With r²SCAN, we obtain for SrLaNiO4 (I4mm, tetragonal) a shear modulus of 81 GPa and a Young's modulus (Y) of 205 GPa.

With r2SCAN+rVV10, we obtain for La4SiTe3 (I4/mmm) a shear modulus of 32 GPa and a Young's modulus (Y) of 82 GPa.

With r²SCAN, we obtain for CaWN3 (C2/m, monoclinic) a shear modulus of 43 GPa and a Young's modulus (Y) of 116 GPa.

Calculations on pyrite-type RuTe2 with r2SCAN+rVV10 yield a shear modulus of 88 GPa and a Young's modulus (Y) of 213 GPa.

With r²SCAN, we obtain for LiSrSb (Pnma, orthorhombic) a shear modulus of 28 GPa and a Young's modulus (Y) of 66 GPa.

Calculations on VCo2B4 (Immm, orthorhombic) with r²SCAN yield a shear modulus of 212 GPa and a Young's modulus (Y) of 519 GPa.

Calculations on AuPS4 (P-1, triclinic) with r2SCAN+rVV10 yield a shear modulus of 8 GPa and a Young's modulus (Y) of 20 GPa.

Calculations on Cu3In (P6_3/mmc, hexagonal) with r²SCAN yield a shear modulus of 37 GPa and a Young's modulus (Y) of 102 GPa.

With r²SCAN, we obtain for Sr4BiRuV6O22 (P1) a shear modulus of 36 GPa and a Young's modulus (Y) of 95 GPa.

Calculations on NdCu3S3 (P-31m) with r²SCAN yield a shear modulus of 34 GPa and a Young's modulus (Y) of 91 GPa.

Calculations on MgSn(BO3)2 (R-3, rhombohedral) with r²SCAN yield a shear modulus of 91 GPa and a Young's modulus (Y) of 228 GPa.

With r²SCAN, we obtain for Lu3Pt5 (P-62m) a shear modulus of 38 GPa and a Young's modulus (Y) of 105 GPa.

With r²SCAN, we obtain for CuNi9O10 (P-1) a shear modulus of 89 GPa and a Young's modulus (Y) of 235 GPa.

Calculations on La2MnSb4 (P-4m2, tetragonal) with r²SCAN yield a shear modulus of 28 GPa and a Young's modulus (Y) of 72 GPa.

Calculations on omega-WB2 with GGA-PBEsol yield a shear modulus of 234 GPa and a Young's modulus (Y) of 571 GPa.

Calculations on Y7RhZr8N16 (P-1, triclinic) with r²SCAN yield a shear modulus of 142 GPa and a Young's modulus (Y) of 348 GPa.

Calculations on KDySe2 (R-3m) with r2SCAN+rVV10 yield a shear modulus of 28 GPa and a Young's modulus (Y) of 69 GPa.

Calculations on Ca2Pd2Bi (Immm, orthorhombic) with r²SCAN yield a shear modulus of 21 GPa and a Young's modulus (Y) of 57 GPa.

Calculations on Th3Sn2N2 (C2/m, monoclinic) with r²SCAN yield a shear modulus of 44 GPa and a Young's modulus (Y) of 113 GPa.

With r2SCAN+rVV10, we obtain for CuGaSe2 (Pna2_1, orthorhombic) a shear modulus of 32 GPa and a Young's modulus (Y) of 83 GPa.

Calculations on Ba4BiO6 (R-3c) with r²SCAN yield a shear modulus of 34 GPa and a Young's modulus (Y) of 89 GPa.

Calculations on MnNbOF5·4H2O (P2_1, monoclinic) with r2SCAN+U+rVV10 yield a shear modulus of 16 GPa and a Young's modulus (Y) of 37 GPa.

Calculations on Sc3RhSi3 (Pnma, orthorhombic) with r²SCAN yield a shear modulus of 81 GPa and a Young's modulus (Y) of 201 GPa.

With r²SCAN, we obtain for Ba2ZrO3 (Immm, orthorhombic) a shear modulus of 44 GPa and a Young's modulus (Y) of 113 GPa.